Simulation summary

Crystal, Symmetry, System, Theory, Remark, Result, experiment
BaRu₂O₆, "P3̄1m, #162", -, HSE06 hybrid DFT, -, theoretical min. direct gap 2.27 eV, -
Tl₄SiS₄, "Cc, #9", -, r2SCAN+rVV10, -, V/N 27.0 Å3/atom, -
V3MoO6, R3, -, derived from displacements and Berry phases for the dielectric response (r2SCAN+U), -, mean wavenumber of the polar vibrational modes 422 cm^-1, -
ThSbTe, "P4/nmm, #129", -, optB86b-vdW, -, ΔEf -1.06 eV per atom, -
orthorhombic Y₂TiO₅, -, -, r2SCANh, -, theoretical bandgap energy 4.86 eV, -
apatite-type Sr₅V₃O₁₂Cl, -, -, Boltzmann equation in r2SCAN, -, "off-diagonal share of the lattice thermal conductivity at 300 K from r2SCAN Boltzmann transport 53.36 %; κL anisotropy (max/min) at 300 K from the r²SCAN phonon BTE 1.23; lattice contribution to the thermal conductivity along the least conducting axis at 300 K, calculated by solving the BTE with the r²SCAN functional 0.93 W/(m·K); mean relative phonon linewidth at 300 K (BTE, r2SCAN) 7.04 %; directionally averaged lattice thermal conductivity κL at 300 K from the r2SCAN phonon BTE 1.00 W/(m·K); r²SCAN κl,avg at T = 300 K and grain size d = 20 nm 0.837 W/(m·K)", -
α-Cu₃V₂O₈, -, element: Cu, PBEsol+U+V (U and V by linear response), -, PBEsol+U+V max. site moment 0.75 μB, -
MgAl₂S₄, "P3̄m1, #164", temperature: 300, Boltzmann equation in the hybrid HSE06+D3, -, mean phonon thermal conductivity at 300 K from Boltzmann transport with the HSE06 hybrid functional 19.54 W/(m·K); lowest principal lattice thermal conductivity (LTC) at 300 K from an HSE06 phonon BTE calculation 3.84 W/(m·K); ratio of maximum to minimum directional lattice thermal conductivity at 300 K from the Boltzmann transport equation with HSE06 7.14; HSE06 mean relative line width of the phonon modes at 300 K from the Peierls-Boltzmann equation 1.01 %; wave-like tunneling fraction of κL at 300 K from the Boltzmann transport equation with HSE06 0.61 %, -
Zr4RhGa, I422, -, DFT (PBEsol), -, phonon-limited resistivity along the most conductive direction at 300 K 41.55 uOhm cm; electrical resistivity anisotropy ratio (max/min) 2.74; ρph(77 K) from Ziman's resistivity formula 13.61 uOhm cm; temperature coefficient of the phonon-limited resistivity at 300 K 0.350 % per K; τ_Drude(300 K) 6.6 fs; unscreened plasma energy ħω_p calculated with the PBEsol functional 3.20 eV, -
LaMoO₃, "Pnma, #62", temperature: 300, Boltzmann equation in r2SCAN+U, -, "average frequency-normalised phonon broadening at 300 K from r2SCAN+U Boltzmann transport calculations 2.19 %; relative contribution of phonon coherences to the lattice thermal conductivity at 300 K (BTE, r2SCAN+U) 7.14 %", -
ordered InSb₀.₅P₀.₅, "I4̄2d, #122", -, r2SCAN+rVV10, -, ΔEf -0.25 eV per atom, -
HfZrN2, R-3m, -, isotropic Eliashberg theory in PBEsol, -, superconducting critical temperature Tc from the isotropic Eliashberg equations 7.0 K, -
Y5GaTe5, C2/m, -, HSE06 hybrid DFT, -, net magnetic moment μ 0.00 μB/atom, -
Mg₂OSe, "Pmmn, #59", -, HSE06 hybrid DFT, -, V/N 15.0 Å3/atom, -
Si(CN₂)₂, "Pn3̄m, #224", -, r2SCAN+rVV10, -, V/N 20.9 Å3/atom, -
monoclinic ZnAs₂, -, -, r2SCAN+rVV10, -, bulk modulus 63 GPa, bulk modulus = 56 GPa
K₂MoO₄, "C2/m, #12", -, HSE06 hybrid DFT, -, theoretical bandgap energy 5.87 eV, -
HoPtGa, "Pnma, #62", -, r2SCAN meta-GGA, -, density 12.47 g/cm³; decomposition energy (negative if stable) -69 meV/atom; electronic DOS g(EF) 0.47 per eV per atom, -
Ba₃MgSn₃, "Cmcm, #63", -, r2SCAN meta-GGA, -, ΔEf -0.67 eV per atom, -
SrIrIn₄(0 1 1), "Pmma, #51", -, r2SCAN meta-GGA, -, E_surf 0.87 J m-2, -
Y₂GaSe, "Cmcm, #63", "temperature: 300, grain: 20", "Boltzmann equation in PET-MAD, on a structure that the potential relaxed and DFT didn't", "without scattering by electrons; metallic, and in good metals electrons carry most of the heat; the lattice part leaves out scattering by electrons, so may be too high", "average lattice thermal conductivity at 300 K from the Boltzmann transport equation with a machine-learned potential 8.70 W/(m·K); BTE-calculated κ_latt in the direction of easiest heat flow at 300 K (ML interatomic potential) 10.96 W/(m·K); lattice thermal conductivity along the least conductive direction at 300 K (BTE, machine-learned potential) 4.21 W/(m·K); κph anisotropy ratio (max/min, 300 K, MLFF + BTE) 2.60; average lattice thermal conductivity without isotope scattering at 300 K from the Boltzmann transport equation with a machine-learned interatomic potential 8.91 W/(m·K); a-axis lattice thermal conductivity at 300 K (BTE, machine-learned potential) 10.91 W/(m·K)", -
Cu₇Ga, "Fm3̄m, #225", -, r2SCAN meta-GGA, -, density 9.06 g/cm³; decomposition energy (negative if stable) 3 meV/atom; E_coh 3.82 eV per atom; electronic DOS g(EF) 0.25 per eV per atom, -
wurtsalt ZnZrN₂, -, -, r2SCAN+rVV10, -, bulk modulus 197 GPa, -
Ti₈C₃N₄, "I4/mmm, #139", -, r2SCAN meta-GGA, -, G 183 GPa; elastic modulus (E) 443 GPa, -